Calculated properties

r2SCAN ΔSCF on r2SCAN+rVV10 geometries predicts that a surface Ti atom (bonded to 5 N, and to Al of the adsorbate; 0.1 Å below the adsorbate-free surface's top heavy atom) beside the adsorbed product of the step AlCl3 → AlCl2* + Cl* on pristine TiN (100) facet (adsorbed at a surface density of 0.86 × 10¹⁴ per cm²) (remark: its lab check passed, but had no case like this; its calibration, in a metal, may not carry over; the product may have lower forms) has a Ti 2p3/2 binding energy (referenced to the Fermi level, calibrated to one measured line) of 454.67 eV.
r2SCAN ΔSCF on r2SCAN+rVV10 geometries predicts that a Ti atom (in C9H21O3Ti; bonded to 3 O, and to 2 O of the surface) of the adsorbed product of the step Ti(OiPr)4 → Ti(OiPr)3* + OiPr* on clean anatase-TiO2(101) slab (adsorbed at a surface density of 0.86 × 10¹⁴ per cm²) (remark: its lab check passed, but had no case like this; its calibration, in a metal, may not carry over; the product may have lower forms; less sure for a transition metal in a compound) has a BE(Ti 2p3/2) relative to E_vac of the surface prior to adsorption (single-line experimental calibration) of 463.33 eV.